Calculated properties

Calculations on EtOH adsorbed on amorphous Si3N4 with 4.3 F and 4.3 NH per nm² (coverage 0.86 per nm², intact) with r²SCAN+rVV10 (remark: one small patch, and a learned potential made the glass; the surface is metastable, as it has a lower form) yield a minimum O-Si distance between adsorbate O and surface Si of 1.99 Å, a shortest O-H···N hydrogen bond length, from adsorbate H to acceptor N of 1.84 Å, a largest change in C-O bond length on adsorption of 0.032 Å and a largest change in O-H bond length on adsorption of 0.032 Å.